Computed values

(11-20)-oriented trigonal LiCeCu2P2 surface (No. 164), 4.0 Å thick | MACE-MPA-0 (machine-learned potential) | surface energy 0.95 J m-2
(110)-oriented orthorhombic IrGaGe2 surface (No. 63), 3.6 Å thick | vdW-DF3-opt2 (remark: doubtful: it includes the strain energy of another functional's geometry) | surface energy 1.06 J m-2
(010)-oriented monoclinic Cs2SrSn2Se4 surface (No. 12), 4.2 Å thick | HSE06 (remark: doubtful: the cells may differ in a second way, such as a distortion that only some of them made, so their differences needn't come from the stated change) | surface energy 0.20 J m-2
(100)-oriented orthorhombic FrCuO surface (No. 63), 12.2 Å thick | r2SCAN+D4 | surface energy 0.29 J m-2
TaNb6Ru7 (C2/m), (100) surface, 9.2 Å film | PET-OMat-S (machine-learned potential) | surface energy 2.30 J m-2
(110)-oriented tetragonal MgNbZn2 surface (No. 123), 4.1 Å thick | mBEEF (remark: doubtful: it includes the strain energy of another functional's geometry) | surface energy 1.30 J m-2
(001)-oriented monoclinic Y3Cu4Si2 surface (No. 12), 7.7 Å thick | HSE06 (remark: doubtful: it includes the strain energy of another functional's geometry) | surface energy 1.19 J m-2
(10-10)-oriented hexagonal NbNi2 surface (No. 194), 4.1 Å thick | HSE06 (remark: doubtful: it includes the strain energy of another functional's geometry) | surface energy 2.22 J m-2
(010)-oriented monoclinic W2CoNi surface (No. 12), 6.9 Å thick | PBEsol (remark: doubtful) | surface energy 2.86 J m-2
Mg3Au2In (P4/mmm), (101) surface, 6.3 Å film | r2SCAN+D3(BJ)-ATM (remark: doubtful: it includes the strain energy of another functional's geometry) | surface energy 1.10 J m-2
(100)-oriented monoclinic Pt3Cu4 surface (No. 12), 5.2 Å thick | EAM (force field) | surface energy 2.13 J m-2
(100)-oriented monoclinic Ba2MnB2O6 surface (No. 12), 12.5 Å thick | HSE06 (remark: not the ground state) | surface energy 0.68 J m-2